First-principles data

When the reaction O-[C4H12NSi]* + RuCp2 → O-Ru(C5H5)* + [C4H12NSi]C5H5 (RuCp2 = bis(cyclopentadienyl)ruthenium) at a full inhibitor layer of bis(dimethylamino)dimethylsilane (bound by SiMe2(NMe2)2 + H* → SiC4H12N* + C2H7N; 2.1 per nm²), less one molecule per cell, on amorphous SiO2 with 4.1 OH per nm² (1.45 nm² cell, gas at 10 Pa) is calculated with transition-state theory on r2SCAN+rVV10 (remark: not checked against measurements; a higher saddle may lie on the way; from a constrained structure, not a true saddle; one patch of a glass that a learned potential made; the reference layer relaxed to a lower form; the slab has a lower form; with estimated vibrations), the log10 of the prefactor of the reaction from the adsorbed state in s⁻¹ (250 °C) is 11.6 and the log10 of the rate constant of the reaction from the adsorbed state in s⁻¹ (250 °C) is -23.5.